DFT results

formula, symmetry, method, result
monoclinic NaBiCuBr₅, C2/c, r2SCAN+rVV10, nearest neighbours (Cu–Br) 2.41 Å; nearest neighbours (Bi–Br) 2.86 Å; nearest neighbours (Na–Br) 2.92 Å
Pt8Sn, I4/mmm, r2SCAN meta-GGA, nearest neighbours (Pt–Pt) 2.81 Å; nearest neighbours (Pt–Sn) 2.81 Å